Calculated properties

- GaP:Si (F-43m, N_Si = 7.7×10²⁰ cm⁻³, 3.12% of P sites), periodic array of neutral dopants, at the undoped r2SCAN lattice, no spin-orbit coupling: LAK on r²SCAN geometries (remark: the same calculation in HSE06 missed its lab check) optical mass m_opt of the pristine host in the rigid-band approximation (RBA) at equivalent hole doping 0.486 m₀, unscreened free-carrier plasma energy from rigid emptying of the undoped host's valence bands to the same hole concentration 1.48 eV
- BAs:Sn (F-43m, N_Sn = 5.7×10²⁰ cm⁻³, 1.56% of B sites), periodic array of neutral dopants, at the undoped r2SCAN lattice, no spin-orbit coupling: LAK on r²SCAN geometries (remark: the same calculation in HSE06 missed its lab check) optical mass for the same number of electrons added to the frozen bands of the undoped host 0.335 m₀, bare plasma frequency ωp of the pristine host under rigid-band n-type doping to the same carrier density 1.53 eV